double perovskite Ba$_2$LuNbO$_6$ | PBE | modulus of rigidity (Hill average): 87.63 GPa | VRH Young's modulus: 218.1 GPa | C11: 277.6 GPa | C12: 74.40 GPa | C44: 79.38 GPa
FeNiO$_2$ (C2/m, No. 12) | CHGNet 0.3.0 (machine-learned potential) (remark: doubtful: it relaxed to a cell whose proportions differ from the given one's by over 8%) | modulus of rigidity (Hill average): 36.41 GPa | VRH Young's modulus: 96.79 GPa | Poisson's ratio ν$_H$ in the Hill approximation: 0.329 | polycrystalline longitudinal sound velocity: 4.829 km/s | polycrystalline transverse sound velocity: 2.437 km/s | Debye temperature derived from elastic moduli: 378.5 K
Hg2SeTe (P3m1) | SevenNet-l3i5 (machine-learned potential) | modulus of rigidity (Hill average): 10.20 GPa | VRH Young's modulus: 28.02 GPa | C11: 51.48 GPa | C12: 33.50 GPa | C13: 25.37 GPa | C33: 59.43 GPa
Y$_2$Ga$_2$AlN$_5$ (I-4m2, No. 119) | PET-OMAD-S (machine-learned potential) | modulus of rigidity (Hill average): 37.67 GPa | VRH Young's modulus: 104.1 GPa | C11: 267.1 GPa | C12: 69.41 GPa | C13: 119.8 GPa | C33: 181.8 GPa